- Ga3In5Te4Se4 (P3m1, #156), external pressure of 2 GPa: B1WC theoretical minimum direct band gap 0.608 eV
- Al2ClBr5 (Pm, #6): r2SCANh theoretical minimum direct band gap 5.494 eV
- Hg3CdS2Se2 (Cmm2): revM11 theoretical minimum direct band gap 4.647 eV
- In2SSe2 (Immm, #71): TASK theoretical minimum direct band gap 1.195 eV
- Zn5Cd2Te7 (R3m, #160), (0001)-plane biaxial strain: +0.5%: DFT-r2SCAN theoretical minimum direct band gap 1.362 eV
- CaCu2Se2 (P-3m1), on the lattice of CaCu2S2: HSE12s theoretical minimum direct band gap 2.584 eV, orientationally averaged effective hole mass (harmonic average) 0.319 mₑ
- HgAgF3 (Pm-3m, #221): DFT-HSE06 (remark: doubtful) theoretical minimum direct band gap 4.092 eV
- PbTi3O7 (P21/m), +1.5% uniaxial strain along [010]: B1WC theoretical minimum direct band gap 3.605 eV
- C2H8CdI2N4Se2 (P21/c, #14), same cell size and shape as C2H8CdI2N4S2: HSE06+D3 theoretical minimum direct band gap 4.111 eV
- MgZn6S6Se (R3m), +2% biaxial strain in the (0001) plane, other dimensions held: DFT-HSE06 theoretical minimum direct band gap 2.691 eV
- Cs3Au2I (P4/mmm): vdW-DF2 theoretical minimum direct band gap 2.478 eV
- trihydrogen hexacyanocobaltate (CoC6N6H3) (P-31m, #162): DD-RSH-CAM theoretical minimum direct band gap 9.686 eV
- GeSn2Zn3O6 (P4mm), on the lattice of CdSn2Zn3O6: DFT-HSE06 theoretical minimum direct band gap 2.832 eV
- chalcopyrite cadmium silicon diarsenide, -1% [001] uniaxial strain: GLLB-SC theoretical minimum direct band gap 1.300 eV; vs experiment: unstrained CdSiAs2 (chalcopyrite, I-42d): band gap = 1.55 eV (at Γ)
- MgCdO2 (I-42d, #122): DFT-HSE06 theoretical minimum direct band gap 2.663 eV
- LaBa2SbO6 (R-3, #148): GW (G₀W₀@PBEsol) theoretical minimum direct band gap 5.954 eV
- C5FeO5 (C2/c, #15): evGW0@r2SCAN theoretical minimum direct band gap 6.822 eV
- ZnHg3STe3 (R3m, #160): TPSSh theoretical minimum direct band gap 0.483 eV
- C2H5N3O3 (Cc, #9), external pressure of 2 GPa: rVV10 theoretical minimum direct band gap 3.125 eV
- ZnLaMg2Sb3 (P63/mmc, #194): HSEsol theoretical minimum direct band gap 1.156 eV
- MoWS3Se, freestanding sheet, -2% in-plane uniaxial strain perpendicular to the shortest lattice vector: DFT-HSE06 theoretical minimum direct band gap 2.228 eV, orientationally averaged effective hole mass (harmonic average) 0.453 mₑ, E_strain 5.355 meV atom⁻¹, σ2D (uniaxial, tensile positive) -2.986 N/m
- Sc2LuLa3O9 (P3m1, #156), (0001)-plane biaxial strain: -1%: MS0 theoretical minimum direct band gap 3.524 eV
- Mg4CdS2Se3 (Imm2, #44): r2SCAN0 theoretical minimum direct band gap 4.161 eV
- TaAl2KO6 (R-3, #148): DFT-HSE06 theoretical minimum direct band gap 6.060 eV